According to RPBE//rev-vdW-DF2, the reaction Mo(N(CH3)2)* → Mo(CH3NCH2)* + H* on Si-terminated Mo3Si(110) (remark: this method puts whole depositions too far uphill) has a surface reaction energy ΔE, each adsorbate in its own cell of 0.49 eV.

At the rev-vdW-DF2 level, the reaction MoO3* → MoO2* + O* on Mo(110) (remark: this method puts whole depositions too far uphill) shows a surface reaction energy ΔE, each adsorbate in its own cell of -0.80 eV.

At the r²SCAN+rVV10//rev-vdW-DF2 level, CH3C(N)NCHO(ads) → CH3C(N)NCO(ads) + H(ads) on the Cu(111) surface (remark: not checked against measurements) shows a surface reaction energy ΔE, each adsorbate in its own cell of 0.60 eV.

According to optB88-vdW//r²SCAN+rVV10, the reaction O-H* + MoO2(acac)2 → O-MoO(OH)(acac)2* (MoO2(acac)2 = bis(acetylacetonato)dioxomolybdenum) on β-Si3N4(0001) surface with OH and NH densities of 6.0 and 6.0 nm⁻², respectively (1.50 nm² of surface per supercell) (remark: not checked against measurements; the slab has a lower form) has a reaction energy from the separated reactants to the adsorbed products of -0.80 eV.

At the r²SCAN+rVV10//rev-vdW-DF2 level, SiClF* → SiF* + Cl* on the Si-terminated NiSi2(111) surface (remark: not checked against measurements) shows a surface reaction energy ΔE, each adsorbate in its own cell of -0.13 eV.

According to ωB97M-V//r²SCAN+rVV10, the reaction OH* + BuPO3H2 → O2P(OH)Bu* + H2O (BuPO3H2 = butylphosphonic acid) on amorphous Al2O3 with 7.2 OH/nm² (1.11 nm² of surface per supercell) (remark: not checked against measurements; one patch of a glass that a learned potential made; other bonds change too; the path is probably at a poor site; the slab has a lower form) has a reaction energy from the separated reactants to the adsorbed products of -1.60 eV, an overall reaction energy, separated reactants to separated products of -0.52 eV and a by-product desorption energy of 1.08 eV.

According to optB88-vdW//rev-vdW-DF2, the elementary step SiCl2N(CH3)2* → N(CH3)2* + SiCl2* on Si-terminated IrSi(011) (b < a < c setting) (remark: not checked against measurements) has a surface reaction energy ΔE, each adsorbate in its own cell of 0.22 eV.

At the rev-vdW-DF2 level, cyclo[C(CH2CH3)CH2CH2CH2CH]_ads → cyclo[C(CH2CH3)CH2CH2CHCH]_ads + H_ads at the iridium (211) surface (remark: not checked against measurements) shows a surface reaction energy ΔE, each adsorbate in its own cell of -0.65 eV.

At the optB88-vdW//rev-vdW-DF2 level, the surface reaction TiBr4* + AlH2* → AlH2Br* + TiBr3* on the Al-terminated γ-TiAl(110) surface (remark: this method puts whole depositions too far uphill; a bond is so stretched that an adsorbate may be little more than its pieces) shows a surface reaction energy ΔE, each adsorbate in its own cell of -0.13 eV.

At the r²SCAN+rVV10 level, the reaction Ru(tmm)(CO)3 → Ru(tmm)(CO)2* + CO* (Ru(tmm)(CO)3 = tricarbonyl(trimethylenemethane)ruthenium) at a full inhibitor layer of acetylacetone (enol) (bound by Hacac → C5H7O2* + ½ H2; 2.4 per nm²) on bare Pt(111) (1.67 nm² cell) (remark: not checked against measurements) shows a reaction energy from the separated reactants to the adsorbed products of -0.82 eV.

According to RPBE//rev-vdW-DF2, the reaction Ni(CH3N(CH3)CH2C(CH3)O)(dmap)* → Ni(dmap)* + CH3N(CH3)CH2C(CH3)O* on Al/Ni-terminated NiAl(110) (dmap: 1-dimethylamino-2-propoxide) (remark: this method puts whole depositions too far uphill) has a surface reaction energy ΔE, each adsorbate in its own cell of -0.40 eV.

At the rev-vdW-DF2 level, transfer of the CH3NC(CH3)NCH2 ligand from adsorbed Ru(CH3NC(CH3)NCH2) to the Ru(10-11) surface, giving Ru* and CH3NC(CH3)NCH2* (remark: this method puts whole depositions too far uphill) shows a surface reaction energy ΔE, each adsorbate in its own cell of -0.34 eV.

According to optB88-vdW//rev-vdW-DF2, SiClF2* → SiF2* + Cl* on the Si-terminated TaSi2(10-12) surface (remark: not checked against measurements) has a surface reaction energy ΔE, each adsorbate in its own cell of -0.07 eV.

According to rev-vdW-DF2, the reaction Zr(N(CH3)2)4* → Zr(N(CH3)2)3* + N(CH3)2* on Si-terminated ZrSi2(021) (axes c < a < b) (remark: this method puts whole depositions too far uphill) has a surface reaction energy ΔE, each adsorbate in its own cell of -1.02 eV.

At the RPBE//rev-vdW-DF2 level, the reaction CHNH* → CH* + NH* on Si/Ti-terminated C54-TiSi2(131) (axes a < b < c) (remark: not checked against measurements) shows a surface reaction energy ΔE, each adsorbate in its own cell of -0.93 eV.

At the rev-vdW-DF2//r²SCAN+rVV10 level, the reaction HfCpCl3 → Hf(C5H5)Cl2* + Cl* (HfCpCl3 = trichloro(cyclopentadienyl)hafnium) on amorphous TiO2 with 4.1 OH per nm² (1.46 nm² cell) (remark: not checked against measurements; one patch of a glass that a learned potential made; the product is barely a minimum) shows a reaction energy from the separated reactants to the adsorbed products of -1.12 eV.

According to RPBE//rev-vdW-DF2, the surface reaction TiCl4* + AlCl3* ⟶ AlCl4* + TiCl3* on the Al-terminated Al3Ti(110) slab (remark: this method puts whole depositions too far uphill) has a surface reaction energy ΔE, each adsorbate in its own cell of 0.72 eV.

According to HSE06-D3(BJ)//r²SCAN+rVV10, the reaction HfCpCl3 → Hf(C5H5)Cl2* + Cl* (HfCpCl3 = trichloro(cyclopentadienyl)hafnium) on amorphous Ta2O5 with 4.7 OH/nm² (1.27 nm² of surface per supercell) (remark: not checked against measurements; one patch of a glass that a learned potential made; the slab has a lower form) has a reaction energy from the separated reactants to the adsorbed products of -1.99 eV.

According to optB88-vdW//rev-vdW-DF2, the loss of one N(CH3)2 ligand from Al(N(CH3)2)2I* to form Al(N(CH3)2)I* and N(CH3)2* on aluminum-terminated Al3Ta(110) (remark: this method puts whole depositions too far uphill) has a surface reaction energy ΔE, each adsorbate in its own cell of 0.36 eV.

According to ωB97M-V//r²SCAN+rVV10, the reaction O-H* + MoO2Cl2 → O-MoO2Cl* + HCl (first ligand exchange) on amorphous HfO2 with 6.7 OH per nm² (1.19 nm² cell) (remark: not checked against measurements; one patch of a glass that a learned potential made; other bonds change too) has a reaction energy ΔE, separated reactants → separated products of -0.54 eV, a reaction energy excluding product desorption (separated reactants to adsorbed products) of -1.07 eV and a product desorption energy of 0.52 eV.

At the r²SCAN on r²SCAN+rVV10 geometries level, the reaction B-O + H2 → B-H + H-O of one molecule with one B-O bond in B- and P-doped silica glass with B:P:Si = 3:2:14 (simulated as Si28B6P4O75) (at a single typical bond 1.35 Å long, where the attacked boron has 3 B–O bonds and the leaving oxygen has 1 O–B and 1 O–Si bonds 149° apart) (remark: the same calculation in r2SCAN+rVV10 missed its lab check on reaction energies; the glass is a bond-switching model; the attacked bond doesn't fully break) shows an energy change on reaction, starting from the free gas and the gas-free glass (negative when favoured) of 0.82 eV.

At the r²SCAN+rVV10//rev-vdW-DF2 level, the reaction SiH2N(CH3)2* → SiHN(CH3)2* + H* on W(110) (remark: not checked against measurements) shows a surface reaction energy ΔE, each adsorbate in its own cell of -0.40 eV.

According to optB88-vdW//rev-vdW-DF2, the reaction SiCl2OC(CH3)(CHC(CH3)(O))* → SiClOC(CH3)(CHC(CH3)(O))* + Cl* on Si-terminated MnP-type RhSi(011) (axes b < a < c) (remark: not checked against measurements) has a surface reaction energy ΔE, each adsorbate in its own cell of -0.63 eV.

According to rev-vdW-DF2, AlH(CH3)Cl(ads) → AlH(CH3)(ads) + Cl(ads) on Al-terminated θ-phase CuAl2(001) (remark: this method puts whole depositions too far uphill) has a surface reaction energy ΔE, each adsorbate in its own cell of 0.14 eV.